First-principles data

[r2SCAN+rVV10] C18H22I2N2O7 (space group C2): E_above_hull = 198 meV/atom, E_coh per atom = 4.72 eV/atom, density = 2.03 g/cc, E_form (SOC) = -0.359 eV/atom
[r²SCAN] Hg9(AsO4)4 (space group R3c): E_above_hull = 1 meV/atom, E_coh per atom = 2.98 eV/atom, density = 8.85 g/cc, E_form (SOC) = -0.874 eV/atom